Calculated properties

Formula & Space group & Method & Modulus of elasticity in shear [GPa] & E-modulus [GPa] \\
\hline
Ge1 Sc6 Te5 & C2/m & r2SCAN+rVV10 & 39 & 99 \\
ZrSi2-type HfSi$_2$ & - & DFT (PBEsol) & 102 & 246 \\
Ba2 Ga1 Ir1 & R3m & r2SCAN+rVV10 & 4 & 12 \\
Ca1 In1 Pd1 & P$\bar{6}$2m & r2SCAN meta-GGA & 23 & 62 \\
O12 Pb4 Ti1 Zr3 & Pm & r2SCAN meta-GGA & 52 & 138 \\
NaFe$_4$Sb$_{12}$ skutterudite & - & r2SCAN meta-GGA & 51 & 123 \\
Ag1 Cu1 Hg1 Sn1 Te4 & I$\bar{4}$ & r2SCAN meta-GGA & 17 & 44 \\
Ca1 Mg8 Pd4 & I4/mmm & r2SCAN meta-GGA & 29 & 77 \\
Y2BiO2 & I4/mmm & r2SCAN meta-GGA & 36 & 94 \\
Br2 La2 Te1 & R$\bar{3}$m & r2SCAN+rVV10 & 11 & 29 \\
Pb2 Y1 & Cmcm & r2SCAN meta-GGA & 32 & 80 \\
Sc2HfN3 & Immm & r2SCAN meta-GGA & 184 & 439 \\
Ta5W & C2/m & r2SCAN+rVV10 & 76 & 204 \\
γ-Ti$_3$O$_5$ & - & r2SCAN+U & 87 & 227 \\
Ag7 Br3 Te2 & Cmc2$_1$ & r2SCAN meta-GGA & 10 & 28 \\
BiTe & P-3m1 & r2SCAN+rVV10 & 19 & 48 \\
C1 N1 Ta2 & P4/mmm & r2SCAN meta-GGA & 189 & 481 \\
CaPbTi2O6 & Pmc21 & r2SCAN meta-GGA & 62 & 162 \\
C2 Ni1 Y1 & Amm2 & r2SCAN meta-GGA & 104 & 259 \\
C1 Ta3 & R$\bar{3}$m & r2SCAN meta-GGA & 53 & 147 \\
Ge1 Ni3 S1 & Pnma & r2SCAN+rVV10 & 37 & 100 \\
Se4 Sn1 Zr1 & P$\bar{3}$m1 & r2SCAN+rVV10 & 21 & 53 \\
zinc blende CuBr & - & r2SCAN meta-GGA & 12 & 32 \\
Al8 O14 Si1 & Pmc2$_1$ & r2SCAN meta-GGA & 74 & 184 \\
Nd2Zn2Ga3 & Cmcm & r2SCAN meta-GGA & 55 & 134 \\
C2 Mn5 & C2/c & r2SCAN meta-GGA & 80 & 201 \\
Ba4 Cd3 Na1 & Pmmm & r2SCAN meta-GGA & 10 & 25 \\
ordered Mg$_{0.125}$Zn$_{0.875}$Te & F$\bar{4}$3m & r2SCAN+rVV10 & 23 & 59 \\
Er4 Ge4 Na1 & Pnma & r2SCAN meta-GGA & 47 & 117 \\
In1 S6 Sc3 & R3 & r2SCAN meta-GGA & 35 & 92 \\
Al1 La5 O13 Si2 & P2$_1$/m & r2SCAN meta-GGA & 56 & 147 \\
As1 Au1 Ge1 & C2 & r2SCAN+rVV10 & 40 & 102 \\